| Crystal | Space group | Method | Result |
|---|---|---|---|
| DL-alanine (C3H7NO2) | - | r²SCAN+rVV10 | me* (DOS) 11 m_0; effective density of states in the conduction band at 300 K 9.5e+20 cm⁻³; energy of the next conduction band above the lowest one 0.00 eV; effective mass (holes) 5.2 m_0; hole density-of-states effective mass 4.4 m_0; valence band effective density of states Nv at 300 K 2.3e+20 cm⁻³ |
| Na2ZnCoF6 | P21/c | r²SCAN+U | me* (DOS) 42 m_0; effective density of states in the conduction band at 300 K 6.8e+21 cm⁻³; separation between the lowest conduction band and the next one of the same spin 0.00 eV; effective mass (holes) 26 m_0; hole density-of-states effective mass 12 m_0; valence band effective density of states Nv at 300 K 1.1e+21 cm⁻³ |
| C18H32MnN2O8P2 | P-1 | r²SCAN+rVV10 | me* (DOS) 8.3 m_0; effective density of states in the conduction band at 300 K 6e+20 cm⁻³; separation between the lowest conduction band and the next one of the same spin 1.09 eV; energy offset to the CBM of the other spin channel 0.02 eV; effective mass (holes) 41 m_0; hole density-of-states effective mass 9.4 m_0 |
| KCrVCl6 | P-31c | r²SCAN+U+rVV10 | me* (DOS) 12 m_0; effective density of states in the conduction band at 300 K 1e+21 cm⁻³; separation between the lowest conduction band and the next one of the same spin 0.00 eV; energy offset to the CBM of the other spin channel 1.39 eV; hole density-of-states effective mass 20 m_0; valence band effective density of states Nv at 300 K 2.3e+21 cm⁻³ |